First-principles data

Co₂₁Sn₂B₆ (Fm-3m), (111)-oriented surface
functional: RPBE
DFT-RPBE adsorption energy E_ads of O: -0.317 eV

Ti2Al (I4/mcm), (101) surface, slab: large
functional: RPBE
DFT-RPBE adsorption energy E_ads of O: -3.04 eV

MgPd2Sb (Fm-3m), (110) surface
functional: RPBE
DFT-RPBE adsorption energy E_ads of O: 0.71 eV
DFT-RPBE adsorption energy E_ads of C: 3.98 eV
carbon adsorption energy minus oxygen adsorption energy calculated with the RPBE functional: 3.268 eV

FeCo₄Al₃ (P4/mmm), (110)-oriented surface
functional: RPBE
DFT-RPBE adsorption energy E_ads of O: -0.421 eV

Nb₂C (diniobium carbide) (Pnma), (011)-oriented surface
functional: RPBE
DFT-RPBE adsorption energy E_ads of O: -2.434 eV

MnSn₂ (manganese distannide) (I4/mcm), (110)-oriented surface
functional: RPBE
DFT-RPBE adsorption energy E_ads of O: -0.347 eV

Ca₅Ir₃O₁₂ (P-62m), (10-10)-oriented surface
functional: RPBE
DFT-RPBE adsorption energy E_ads of O: 2.377 eV
OOH adsorption energy (RPBE): 3.33 eV
ΔE(*O) − ΔE(*OOH) (GGA-RPBE): -0.96 eV

Sc₂Co₁₂P₇ (P-6), (12-31)-oriented surface
functional: RPBE
DFT-RPBE adsorption energy E_ads of O: -0.96 eV

MnFeB₃ (Cmcm), (131)-oriented surface
functional: RPBE
DFT-RPBE adsorption energy E_ads of O: -0.514 eV
OOH adsorption energy (RPBE): 3.63 eV
ΔE(*O) − ΔE(*OOH) (GGA-RPBE): -4.14 eV

Ti4CN3 (R-3m), (01-18) surface, slab: large
functional: RPBE
DFT-RPBE adsorption energy E_ads of O: -0.40 eV

B2 RhGa (Pm-3m), (110) surface
functional: RPBE
DFT-RPBE adsorption energy E_ads of O: 1.03 eV
CO adsorption energy (RPBE): -1.38 eV
ΔE(*O) − ΔE(*CO) (GGA-RPBE): 2.406 eV

Ta₃Mo₄ (I4/mmm)
functional: RPBE
DFT-RPBE adsorption energy E_ads of O: -1.99 eV